| Formula | Case | Theory | Remark | Thermodynamically stable charge state over the entire 4H-SiC band gap [e] |
|---|---|---|---|---|
| C dangling bond (backed by three Si) with added F near the interface of nitrided SiO2 on the polar faces of 4H-SiC | 1.0 Å into the 4H-SiC from interface 2, the C face, (000-1), of 4H-SiC against nitrided SiO2 | hybrid DFT (HSE06) | one site in one model; shallow levels aren't counted; a lower structure may be missing | 0.00 |